Task: estimate the GFN1-xTB (tight binding) result for B<sub>5</sub>AlN<sub>4</sub>P<sub>2</sub> (R3).
Answer: volume 9.2 Å³/atom

Q: What does DFT-HSE06 give for Mg<sub>4</sub>Zr<sub>4</sub>NiPd<sub>7</sub> (Cm)?
A: The volume is 17.5 Å³/atom.

Q: What does DFT-HSE06 give for Ta5WCr4 (P4/mmm) (at 3 GPa)?
A: The volume is 14.8 Å³/atom.

Task: estimate the DFT-PBEsol result for FePt<sub>4</sub>PdAs (P4/mmm).
Answer: volume 15.3 Å³/atom

Task: estimate the DFT (LDA) result for BeHg<sub>3</sub>S<sub>4</sub> (P-43m) (pressure: 2 GPa).
Answer: volume 20.8 Å³/atom

Q: What does DFT-HSE06 give for AlGaSSe<sub>2</sub> (Cm) (Cm ordering, 71% unlike pairs)?
A: The volume is 24.5 Å³/atom.

Q: What does DFT-PBEsol give for CoPtNi<sub>2</sub>Si<sub>5</sub> (Imm2)?
A: The volume is 13.2 Å³/atom.

Q: What does DFT-PBEsol give for Au<sub>2</sub>Sb<sub>3</sub> (P6<sub>3</sub>/mmc)?
A: The volume is 24.5 Å³/atom.